{"compound": "Al(111)-supported Pd5 cluster", "system": "no reaction with the surface", "method": "RPBE", "remark": "the same calculation in r2SCAN+rVV10 missed its lab check; a larger cell may hold a lower, longer shape; rests on an intact structure that is metastable against reacting with the surface", "energy of the heaped or upright form less the flat-lying form [eV]": 1.31}
{"compound": "5-atom Mg nanocluster on adsorbate-free beta-Si3N4(0001)", "system": "no reaction with the surface", "method": "PBEsol", "remark": "the same calculation in r2SCAN+rVV10 missed its lab check; an atom lies within the surface; the surface is metastable, as it has a lower form; the flat form isn't level", "energy of the heaped or upright form less the flat-lying form [eV]": 1.33}
{"compound": "4-atom Mg cluster on TiN(111) capped by 1 ML O occupying the N sites of the following layer", "system": "no reaction with the surface", "method": "r2SCAN+rVV10", "remark": "this method missed its lab check; an idealized termination", "energy of the heaped or upright form less the flat-lying form [eV]": 1.15}
{"compound": "Pd5/MoS2 monolayer, freestanding, with 1 in 16 top S atoms vacant", "system": "no reaction with the surface", "method": "r2SCAN+rVV10", "remark": "this method missed its lab check; the flat form isn't level", "energy of the heaped or upright form less the flat-lying form [eV]": -0.01}
{"compound": "cluster of 6 manganese atoms on a bare (10-10)-oriented wurtzite ZnO substrate", "system": "no reaction with the surface", "method": "PBEsol", "remark": "the same calculation in r2SCAN+rVV10 missed its lab check; a larger cell may hold a lower, longer shape; the flat form isn't level", "energy of the heaped or upright form less the flat-lying form [eV]": -0.09}
{"compound": "3-atom Sb cluster on Ru(0001) covered by a full monolayer of H in fcc hollow sites", "system": "no reaction with the surface", "method": "PBEsol", "remark": "the same calculation in r2SCAN+rVV10 missed its lab check", "energy of the heaped or upright form less the flat-lying form [eV]": 2.01}
{"compound": "Pt(111)-supported Re4 cluster", "system": "no reaction with the surface", "method": "RPBE", "remark": "the same calculation in r2SCAN+rVV10 missed its lab check", "energy of the heaped or upright form less the flat-lying form [eV]": 0.79}
{"compound": "6-atom Nb cluster on the bare GaN(10-10) surface", "system": "no reaction with the surface", "method": "HSE06+D3(BJ)//r2SCAN+rVV10", "remark": "the same calculation in r2SCAN+rVV10 missed its lab check; a larger cell may hold a lower, longer shape; rests on an intact structure that is metastable against reacting with the surface; the program warned about an electronic state; the flat form isn't level", "energy of the heaped or upright form less the flat-lying form [eV]": 0.52}
{"compound": "Nb_5 on unpassivated Ge(100) p(2×2) (buckled-dimer reconstruction)", "system": "no reaction with the surface", "method": "r2SCAN+rVV10", "remark": "this method missed its lab check; may include a change of the surface itself; an atom lies within the surface; rests on an intact structure that is metastable against reacting with the surface; the flat form isn't level", "energy of the heaped or upright form less the flat-lying form [eV]": -1.63}
{"compound": "a 6-atom Sn cluster on α-cristobalite SiO2(101) with 2.4 OSiMe3 and 2.4 OH per nm²", "system": "unreacted with the surface", "method": "PBEsol", "remark": "the same calculation in r2SCAN+rVV10 missed its lab check; may include a change of the surface itself; the flat form isn't level", "energy of the heaped or upright form less the flat-lying form [eV]": -1.60}
{"compound": "Zn_5 cluster on monolayer MoSe2", "system": "no reaction with the surface", "method": "rev-vdW-DF2", "remark": "the same calculation in r2SCAN+rVV10 missed its lab check; a larger cell may hold a lower, longer shape", "energy of the heaped or upright form less the flat-lying form [eV]": 0.07}
{"compound": "2-atom Co cluster on the bare IrO2(110) surface", "system": "no reaction with the surface", "method": "r2SCAN+rVV10", "remark": "this method missed its lab check; the thin slab distorts", "energy of the heaped or upright form less the flat-lying form [eV]": 2.80}